Computed values

Within transition-state theory on HSE06-D3(BJ)//r2SCAN+rVV10, the reaction O-H* + Hf(NO3)4 → O-Hf(NO3)3* + HNO3 at a full inhibitor layer of bis(dimethylamino)dimethylsilane (bound by SiMe2(NMe2)2 + H* → SiC4H12N* + C2H7N; 2.1 per nm²) on amorphous SiO2 surface with an OH density of 4.1 nm⁻² (A = 1.45 nm², P = 10 Pa) (remark: not checked against measurements; from a constrained structure, not a true saddle; one patch of a glass that a learned potential made; the slab has a lower form; with estimated vibrations) is found to have an activation energy for reaction out of the adsorbed state from the Arrhenius equation at 250 °C of 1.00 eV, a log10 of the rate constant from the adsorbed state in s⁻¹ at 250 °C of 1.9 and a log10 of the reaction probability at 250 °C of -11.9.